We ran DFT (r2SCAN) on InPt3Sn5 [Imm2] and found that its K0 is 106 GPa.
We ran DFT (r2SCAN) on Al35EuN35O [P3m1] (remark: the magnetic order is undecided) and found that its maximum local moment m_max is 6.44 μB, its magnetic polarization J is 0.11 T and its lowest energy among non-FM spin configurations, referenced to FM is 0.0 meV per magnetic atom.
When interstitial Cl in K2NiF4-type Ca2GeO4 [I4/mmm] is calculated with r2SCAN, against HSE06's band edges, the EA − EV is 1.87 eV and the depth ΔE of the deepest defect level from the closer of Ec and Ev is 1.87 eV.
When a (211) slab of In3SbSe3 [Pnma] is calculated with r2SCAN+rVV10 (remark: may be polar), the E_surf is 0.6 J m⁻².
When HfPdS6Ti2 [Cm] is calculated with DFT (r2SCAN), the net magnetic moment μ is 0.0 μ_B/atom.
In experiments on AlP (F-43m), the formation enthalpy is -164.4 kJ/mol, or -0.8519 eV/atom (zincblende, 298.15 K). When cubic aluminum phosphide is calculated with r2SCAN+rVV10, the ΔHf is -0.7 eV/atom.
When osmium disilicide [C2/m] is calculated with DFT (r2SCAN), the net magnetic moment μ is 0.0 μ_B/atom.
We ran DFT (r2SCAN) on PdTe3 [R-3m] and found that its density ρ is 7.78 g/cm3, its decomposition energy ΔEd (compound minus competing phases) is 111 meV/atom, its energy of cohesion is 2.87 eV/atom and its density of states at the Fermi level is 0.57 per eV per atom.